First-principles data

Within r2SCAN, GaInAl2Te3Se (Immm) is found to have an a-axis lattice constant of 5.844 angstrom, a unit-cell parameter b of 5.906 angstrom, a cell length c of 11.70 angstrom, a density ρ of 5.757 g cm⁻³, a mean nearest-neighbour distance of 2.842 angstrom and a minimum interatomic distance of 2.756 angstrom. A gallium-on-germanium substitution (next to 2 Ge and 2 Si) in SiGe (Pmma) (1 in 16) was studied in PBE, where its substitution energy E_sub equals 0.4 eV. Within LDA, FeMn2Ge (Ama2) is found to have a theoretical band gap of 0.0 eV. Within PBEsol, Sn4CuPd3 (P-3m1) is found to have a density of states N(E) averaged over approximately EF ± 0.2 eV of 0.396 states/eV per atom. Within PBE, PdSe2 (Pa-3) is found to have a density of states N(E) averaged over approximately EF ± 0.4 eV of 0.592 states/eV per atom. Within PBE, a (010)-oriented Zr2HfCN2 surface (Imm2) (9.2 Å film) is found to have a WF of 2.5 eV. a (11-20)-oriented HgBaO2 surface (R-3m) (4.2 Å film) was studied in HSE06@PBE, where its E_vac − E_VBM equals 5.8 eV. Li4I3Cl (Pm-3m) was studied in rSCAN (remark: doubtful: it includes the strain energy of another functional's geometry), where its formation energy equals -1.6 eV/atom. A (10-10) surface slab of GaN (about 8 Å thick, with Al for the outermost Ga) was studied in LDA, where its E_vac − E_VBM equals 5.7 eV. N substituting for O in Ag2O (Cmme) (under +1.6% of biaxial strain in the (110) plane, 12.5% N) was studied in PBEsol, where its a-axis lattice constant equals 6.364 angstrom, its unit-cell parameter b equals 6.758 angstrom, its cell length c equals 4.779 angstrom, its average nearest-neighbor distance at the 4-coordinate dopant site equals 1.978 angstrom and its change in cell volume per atom equals -1.036 %. A vanadium-on-titanium substitution in GeTiO4 (Cmmm) (1 in 4) was studied in PBE, where its substitution energy E_sub equals 2.2 eV. The (11-20) surface of CoZn (P-6m2) (6.4 Å film) was studied in PBEsol, where its net magnetic moment μ equals 0.7 Bohr magnetons per atom. a (100)-oriented ZnMgF4 surface (P-42_1m) (4.7 Å film) was studied in HSE06@PBE, where its E_vac − E_VBM equals 10.9 eV. a (11-20)-oriented Al2CS surface (R3m) (6.9 Å film) was studied in r2SCAN, where its E_vac − E_VBM equals 4.9 eV. a (10-10)-oriented ZnPd2La surface (P6_3/mmc) (3.8 Å film) was studied in PBE, where its WF equals 3.1 eV. a (110)-oriented TaC surface (F-43m) (8.4 Å film) was studied in LDA, where its theoretical band gap equals 0.0 eV.